DFT results

[r2SCAN+D3(BJ)] Sr2Ta2O7 in Cmcm, Br substituting for O (site 4 of 5), 1 in 28: energy of substitution = 4.15 eV
[hybrid DFT (HSE06)] MoRu4Al3 in I4/mmm, tetragonal, (100) face, 6.4 Å thick: work function = 4.81 eV
[PET-OMat-S (machine-learned potential)] hexagonal WC, Mn dopant on a W site (Mn(W)), substitution level 1/18: energy of substitution = 1.12 eV
[hybrid DFT (HSE06)] NiCu5 in Amm2, (010) surface, 5.0 Å film (remark: doubtful: it includes the strain energy of another functional's geometry): γ_surf = 1.61 J m-2